formula & symmetry & system & theory & remark & result \\
\hline
gallium phosphide & F-43m, cubic & As_Ga at the P core of the perfect 60° dislocation, Burgers vector 1/2⟨110⟩, line along ⟨110⟩, glide plane (111), core structure: glide set, with a 5/7 ring and a single period, one defect per 15.4 Å of line & HSE06 on r²SCAN geometries & the same calculation in r2SCAN missed its lab check in Si & binding energy to the dislocation (positive = attractive) for a mid-gap Fermi level, charge state 0 at the core and +1 in the bulk 1.22 eV; binding energy to the dislocation in charge state +2 (positive = attractive) 1.37 eV; binding energy to the dislocation in charge state 0 (positive = attractive) 1.29 eV \\
β-Si3N4(0001) with 6.0 NH2 and 6.0 NH per nm², after adsorbing 5.3 HF per nm² & - & removal of one surface atom as NH3(g), simulation cell with a 1.50 nm² cross-section parallel to the surface & RPBE//r²SCAN+rVV10 & not checked against measurements; an upper bound & E_rem, lowest value among the sites found, any ligands sourced from the surface 0.15 eV \\
p(2×2)-O/Ir(111) (0.25 ML, fcc hollow) & - & intact adsorbed (1,5-cyclooctadiene)(ethylcyclopentadienyl)iridium, coverage = 0.98/nm2 & r²SCAN on r²SCAN+rVV10 geometries & - & work function with the adsorbate present 3.83 eV \\
unsupported (111) nanosheet comprising 5 cationic layers of c-ZrO2 (Fm-3m) & - & HF coverage of 1 per 45 Å² on each side & one-shot HSE06 on r²SCAN+rVV10 orbitals and geometries & not checked against measurements; the film left that phase as it relaxed, and what it became depends on the search; the bare film was held to its symmetry & average adsorption energy E_ads per HF molecule, referenced to the clean slab (negative if favourable) -2.474 eV \\